Q: What does B3LYP-D4/C-PCM give for the first-formed intermediate in the aqueous reaction of HF2⁻ with the InP model cluster In(OH)2(H2O)-PH2 that breaks the indium–phosphorus bond (3 further explicit waters, etchant at 1 mol/L, a path on which the metal first binds the new group; at this point: with the bond whole and a new group other than water on the metal)?
A: The indium–phosphorus separation along the bond to the leaving group is 2.510 Å, the In–F bond distance (new bond) is 2.158 Å and the ∠(new ligand–central atom–leaving group) is 100 °.

Task: estimate the B3LYP-D4/C-PCM result for the 2nd intermediate of In-P scission in InP wet etching (etchant HF, water solvent, cluster model InCl2(H2O)-PH2) (3 further explicit waters, etchant at 1 mol/L, a path on which the metal first binds the new group; at this point: with the bond whole and a new group other than water on the metal).
Answer: indium–phosphorus separation along the bond to the leaving group 2.686 Å, In–F bond distance (new bond) 2.094 Å and ∠(new ligand–central atom–leaving group) 169 °

Q: What does B3LYP-D4/C-PCM give for the intermediate in the aqueous cleavage of the In-P bond of In(OH)2(H2O)-PH2 (a cluster model of InP) by water (2 further explicit waters, in pure water, hydrolysis; at this point: with the bond whole and no new group other than water on the metal)?
A: The indium–phosphorus separation along the bond to the leaving group is 2.772 Å.

Q: What does B3LYP-D4/C-PCM give for the second intermediate in the aqueous cleavage of the In-P bond of In(OH)2(H2O)-PH2 (a cluster model of InP) by H2SO4 (3 further explicit waters, etchant at 1 mol/L, its parts already together, a path on which the metal first binds the new group; at this point: with the bond whole and a new group other than water on the metal)?
A: The indium–phosphorus separation along the bond to the leaving group is 2.646 Å.

Task: estimate the B3LYP-D4/C-PCM result for TS1 for In–P cleavage by HBr in the InP cluster model In(OH)2(H2O)-PH2 in aqueous solution (3 further explicit waters, etchant at 1 mol/L, its parts already together, a path on which the metal first binds the new group; at this point: In-Br forms).
Answer: indium–phosphorus separation along the bond to the leaving group 2.494 Å, magnitude of the imaginary wavenumber 52 cm⁻¹, incipient In–Br bond length 3.279 Å and angle between the incoming and leaving groups at the reaction center 82 °